Simulation summary

zinc-blende GaAs (No. 216), interstitial Ni (Ni_i), zero net charge by r²SCAN => d_Ni–As (3 nearest As) 2.39 Å, force constant k of the Ni–As stretch (3 nearest As atoms) 3.2 eV/Å², d_Ni–Ga (3 nearest Ga) 2.42 Å, force constant k of the Ni–Ga stretch (3 nearest Ga atoms) 2.7 eV/Å²
the gas-phase reaction ScCl2 → ScCl + Cl by PBE0-D3(BJ) => d(Sc-Cl) to the leaving ligand in the reactant 2.284 Å, sum of Wiberg-Mayer bond orders to the leaving ligand 0.89, relaxed bond stiffness (inverse compliance) of the bond being cleaved 189 N/m, q_Bader(LG), reactant (LG = leaving group) -0.73 e, ΔE_elec for dissociation into unrelaxed fragments 501 kJ/mol
ferroelectric orthorhombic HfO2, interstitial P (P_i), minimum-energy geometry along the jump path by r²SCAN (remark: a rival form or path lies close; not checked against measurements) => defect relaxation volume in charge state -1 at E_F = E_VBM 21.8 Å3, defect relaxation volume in charge state -1 at E_F = E_CBM 20.0 Å3
an isolated pair of neutral Zr and Ag atoms, lowest electronic state found, positive if the Ag end is positive by scalar-relativistic r2SCAN => dipole moment with the atoms 0.3 Å apart 0.68 D, dipole moment with the atoms 0.35 Å apart -2.81 D, dipole moment with the atoms 0.4 Å apart -0.92 D, dipole moment with the atoms 0.45 Å apart -2.12 D, dipole moment with the atoms 0.5 Å apart -2.20 D, dipole moment with the atoms 0.6 Å apart -3.24 D
hydrolytic Si–O scission in aqueous acid (H3O⁺) of the SiF3-OGe(OH)3 cluster representing the oxide of SiGe, 3 additional explicit water molecules, 1 M etchant, associative mechanism by ωB97M-V/SMD//B3LYP-D4 (remark: this method missed its lab check; probably too high, as the hydronium must stay beside the bond) => E_el(reactant complex) − E_el(separated reactants) -39.0 kJ/mol, electronic energy of transition state 1 (silicon–oxygen bond formation) referenced to the infinitely separated reactants -33.6 kJ/mol, electronic energy change from the separated reactants to the first intermediate (adduct) -42.6 kJ/mol, E_el(TS2, H transfer) − E_el(separated reactants) -18.7 kJ/mol, relative electronic energy of the second intermediate (adduct, separated reactants set to zero) -35.8 kJ/mol, ΔE(TS3, H transfer) relative to isolated reactants -27.7 kJ/mol
gaseous AlC6H16N in the saturated vapor over solid Al2(NiPr2)2H4, molecular crystal, space group C2/c, 2 formula units per primitive cell by PBE0-D4//rev-vdW-DF2 (remark: the same calculation in rev-vdW-DF2 missed its lab check on differences between like compounds; melting and decomposition are ignored; this method overstates metal-organics' vapor pressures, on average over tenfold; a very soft mode may overstate the entropy and pressure) => mole fraction at the temperature giving a vapor pressure of 1 Torr 4.2e-07
pristine ruthenium (0001) substrate, Cl atom (in Cl4Mo; bonded to Mo, and to 2 Ru of the surface; one of 2 alike) of the adsorbed product of the step MoCl5 → MoCl4* + Cl*, 0.99 nm⁻² coverage by r2SCAN+rVV10 (remark: the product may have lower forms) => length of the Cl–Mo bond 2.45 Å, distance from Cl to the nearest surface Ru atom 2.59 Å, length of the longest bond from chlorine to surface ruthenium 2.63 Å, height along the surface normal, measured from the adsorbate-free slab's topmost heavy atom 2.3 Å
C2H4 adsorbed on hydroxylated hexagonal La2O3(0001), with 10.0 OH per nm², coverage 0.83 per nm², intact by HSE06-D3//r2SCAN+rVV10 (remark: not checked against measurements; one of several forms of this termination; the surface is metastable, as it has a lower form) => adsorption energy (negative if bound) -0.40 eV